{"compound": "first transition state in the aqueous cleavage of the Si-O bond of Si(OSi(OH)3)2F-OSi(OH)3 (a cluster model of SiO2) by HF with H3O⁺", "system": "3 further explicit waters, etchant at 1 mol/L, its parts already together, associative path; at this point: Si-F forms and H transfer", "method": "B3LYP-D4/C-PCM", "d(Si–O) for the bond to the leaving group [Å]": 1.624, "imag. freq. (abs. value) [cm^-1]": 237, "internuclear distance of the nascent Si–F bond [Å]": 2.214, "angle between the incoming and leaving groups at the reaction center [degrees]": 81}
{"compound": "cubic In2O3", "system": "Na_In defect, charge -2, on the In site with 6 O at 2.18 Å, atom: In with 6 O at 2.12 to 2.28 Å, 3.3 Å from the defect", "method": "r2SCAN", "ground-state q_Bader(In) [e]": 1.93, "change in In Bader charge relative to the perfect crystal [e]": -0.01}
{"compound": "gas-phase reaction Al(N(CH3)2)F2 → AlHF2 + CH3NCH2", "method": "r2SCAN-D4//PBE0-D3(BJ)", "remark": "not checked against measurements", "Δ_rH(298 K) [kJ/mol]": 182.8}
{"compound": "hexagonal Ti2AlN", "space_group": "P63/mmc, hexagonal", "system": "Cu_i defect", "method": "optB86b-vdW on r2SCAN geometries", "remark": "not checked against measurements", "dissolution energy of Cu, referenced to bulk Cu [eV]": 1.15}
{"compound": "hydroxylated monoclinic HfO2(-111), with 2.3 terminal OH and 2.3 bridging OH per nm²", "system": "surface O atom (bonded to 2 Hf, and to Al of the adsorbate; 0.7 Å below the adsorbate-free surface's top heavy atom) beside the adsorbed product of the step O-H* + AlEt3 → O-AlEt2* + C2H6, coverage 0.76 per nm²", "method": "r2SCAN on r2SCAN+rVV10 geometries", "remark": "the product may have lower forms", "Bader atomic charge q(O) in the electronic ground state [e]": -1.43, "q_Bader(O) with the core hole (hole charge included) [e]": -0.85}
{"compound": "an adlayer of RhCp on Rh(211)", "system": "1.78 nm² cell", "method": "rev-vdW-DF2", "remark": "not checked against measurements", "average formation energy per adsorbed species at 0.6 per square nanometre, referred to solid rhodium and the gases CH4 and H2 [eV]": 4.09, "average formation energy per adsorbed species at 1.1 per square nanometre, referred to solid rhodium and the gases CH4 and H2 [eV]": 3.97, "average formation energy per adsorbed species at 1.7 per square nanometre, referred to solid rhodium and the gases CH4 and H2 [eV]": 4.11, "average formation energy per adsorbed species at 2.2 per square nanometre, referred to solid rhodium and the gases CH4 and H2 [eV]": 4.14, "average formation energy per adsorbed species at 2.8 per square nanometre, referred to solid rhodium and the gases CH4 and H2 [eV]": 4.25, "average formation energy per adsorbed species at 3.4 per square nanometre, referred to solid rhodium and the gases CH4 and H2 [eV]": 4.40}
{"compound": "α-quartz SiO2", "space_group": "P3221, trigonal", "system": "B_Si defect, spin-1/2 center with charge 0 and roughly C1 symmetry", "method": "HSE06", "net unpaired spin on all boron atoms combined [electrons]": 0.00, "net unpaired spin on all oxygen atoms combined [electrons]": 1.00, "net unpaired spin on all silicon atoms combined [electrons]": 0.00}
{"compound": "[Cu(NH2OH)2(H2O)]⁺ cation in water", "system": "T-shaped, singlet, ligand bound by 2 amine N, protonated at O on N ×2; ligand, in any protonation state: hydroxylamine", "method": "ωB97M-V/SMD//B3LYP-D4 with no outer waters", "HOMO energy [eV]": -9.139, "E_LUMO (possibly a diffuse state) [eV]": 0.684, "solvation energy from a continuum solvent model [kJ/mol]": -281.5, "electric dipole moment with respect to the center of mass [D]": 2.84}
{"compound": "reaction H2* + Cl* → HCl* + H* on Si-terminated C54-TiSi2(111)", "method": "rev-vdW-DF2", "remark": "not checked against measurements", "surface reaction energy ΔE, each adsorbate in its own cell [eV]": 0.58}
{"compound": "the reaction P2* → 2 P* on Si-terminated PtSi(011) (axes b < a < c)", "method": "r2SCAN+rVV10//rev-vdW-DF2", "remark": "the same calculation in rev-vdW-DF2 missed its lab check", "activation energy from the adsorbed reactant [eV]": 0.88}
{"compound": "Ni3Si", "space_group": "Pm-3m", "system": "neutral Si vacancy, removed Si referred to the pure element", "method": "r2SCAN", "remark": "not checked against measurements", "energy of formation [eV]": 3.7}
{"compound": "ZnCl2 adsorbate on Co(0001)", "method": "r2SCAN+rVV10//rev-vdW-DF2", "remark": "the same calculation in rev-vdW-DF2 missed its lab check on binding energies; some starts fell apart, so it may be short-lived", "free energy of adsorption with harmonic vibrational contributions at 200 °C and 10 Pa [eV]": -0.67, "free energy of adsorption with harmonic vibrational contributions at 300 °C and 10 Pa [eV]": -0.45, "free energy of adsorption with harmonic vibrational contributions at 400 °C and 10 Pa [eV]": -0.23}
{"compound": "gas-phase dissociation SiCl3(OiPr) → SiCl3 + OiPr", "method": "r2SCAN-D4//ωB97X-D3(BJ)", "remark": "not checked against measurements", "BDE at 0 K [eV]": 4.77}
{"compound": "an antiparallel bilayer of BN midway between Ab Ba and Ab Cb stacking", "system": "sites lettered from the bottom, anions in capitals", "method": "rev-vdW-DF2 in Quantum ESPRESSO on VASP's geometries", "remark": "not checked against measurements; sensitive to the choice of valence shells", "energy relative to Ab Ba stacking [meV per unit cell]": 5.23}
{"compound": "neutral Li atom interacting with a neutral Y atom in vacuum", "system": "lowest-energy electronic solution found, vs. two non-interacting atoms", "method": "scalar-relativistic CCSD(T)", "remark": "not checked against measurements", "E_int at R = 0.35 Å [eV]": 753.9, "E_int at R = 0.4 Å [eV]": 548.4, "E_int at R = 0.45 Å [eV]": 403.2, "E_int at R = 0.5 Å [eV]": 301.3, "E_int at R = 0.6 Å [eV]": 176.9, "E_int at R = 0.7 Å [eV]": 111.2}
{"compound": "gas-phase ligand-exchange reaction HfCl4 + Si2H6 → HfHCl3 + SiH3SiH2Cl", "method": "PBE0-D3(BJ)//ωB97X-D3(BJ)", "remark": "not checked against measurements", "Δ_rH(298 K) [kJ/mol]": 113.9}
{"compound": "otherwise H-covered Si(110)", "system": "band of the Ge-H stretch of GeH3 bonded to Si (one mode per cell) at the reacting site after the step GeH4(g) → GeH3* + H* (at two bonded surface atoms (bare Si and bare Si)), 1.3 nm² cell", "method": "PBEsol", "remark": "the product may have lower forms", "mean bond length ⟨r⟩ of the stretching bonds [Å]": 1.533}
{"compound": "hexagonal La2O3", "system": "Cu_La defect, most stable geometry for each charge state", "method": "HSE06", "remark": "not checked against measurements", "(0/-1) thermodynamic transition level above the valence band edge [eV]": 1.52, "pressure derivative of the (0/-1) level position above the valence-band maximum [meV/GPa]": 6, "pressure coefficient of E_C − ε(0/-1) [meV/GPa]": -1}
{"compound": "gaseous IrCp(CO)(NCMe)", "system": "name: (acetonitrile)(carbonyl)(cyclopentadienyl)iridium", "method": "ωB97M-V//ωB97X-D3(BJ)", "weight of C-centered 2p orbitals in the vertical-ionization hole orbital [%]": 49, "weight of Ir-centered 5d orbitals in the vertical-ionization hole orbital [%]": 41, "weight of O-centered 2p orbitals in the vertical-ionization hole orbital [%]": 6, "root-mean-square orbital radius r_rms of the electron removed by vertical ionization [Å]": 2.1}
{"compound": "amorphous 1:3:6 indium-gallium-zinc oxide", "system": "O atom (bonded to 1 Ga and 2 Zn; 2.89 Å from the defect) at an O vacancy holding one H (charge -1; as H on metal; the missing O was bonded to 1 Ga and 3 Zn; nearest metals Ga at 1.8 Å, Zn at 1.9 Å, Zn at 2.2 Å, Zn at 2.6 Å and Zn at 3.3 Å)", "method": "r2SCAN", "remark": "such values missed their lab check; a learned potential made the glass; metals trap two of the electrons, and in HSE06 such forms are almost never as stable as charge +1", "NQCC C_Q for ¹⁷O [MHz]": 5.61, "quadrupolar asymmetry parameter η_Q": 0.18}
{"compound": "gaseous Re(NH2)", "system": "name: amidorhenium", "method": "binary-encounter-Bethe (BEB) theory on Hartree-Fock orbitals with an ωB97M-V threshold", "remark": "not checked against measurements; Hartree-Fock's electronic state may differ from DFT's", "total electron-impact ionization cross section at 8 eV [Å²]": 0.150, "total electron-impact ionization cross section at 10 eV [Å²]": 0.691, "total electron-impact ionization cross section at 12 eV [Å²]": 1.40, "total electron-impact ionization cross section at 15 eV [Å²]": 2.65, "total electron-impact ionization cross section at 20 eV [Å²]": 4.48, "total electron-impact ionization cross section at 30 eV [Å²]": 6.68}
{"compound": "reconstructed fluorinated rutile TiO2(110) surface bearing both bridging and terminal F, with 1.7 HF adsorbed per nm²", "system": "removal of one surface atom as TiF4(g), A = 1.15 nm² per surface cell", "method": "RPBE//r2SCAN+rVV10", "remark": "not checked against measurements; a rebuilt layer, which a real surface needn't reach; an upper bound; sensitive to the slab's thickness", "ΔE_rem (minimum over sites found, any ligands supplied by the surface) [eV]": 0.30}
{"compound": "amorphous In-Zn-O with In:Zn = 1:1", "system": "O atom (of a hydroxyl; neighbours In at 2.20 Å (which has 4 O), In at 2.24 Å (6 O), In at 2.27 Å (5 O); H at 1.007 Å; 1.01 Å from the defect) at interstitial H (charge -1; as a hydroxyl; nearest metals Zn at 2.3 Å, In at 2.5 Å, In at 2.6 Å, In at 2.8 Å and In at 2.8 Å)", "method": "r2SCAN ΔSCF", "remark": "a learned potential made the glass; metals trap two of the electrons, and in HSE06 such forms are almost never as stable as charge +1; includes a lasting rearrangement of the glass; without the cell's charged background, about 0.2 eV higher per unit of positive charge", "O 1s XPS binding energy shift vs. the mean over O atoms in the defect-free film [eV]": 1.09}
{"compound": "cubic Ta", "space_group": "Im-3m, cubic", "system": "(110)[1-10] shear loading, all other σ_ij = 0", "method": "RPBE", "remark": "not checked against measurements; the functionals may not fail in the same way", "engineering shear strain at peak shear stress [%]": 10.5}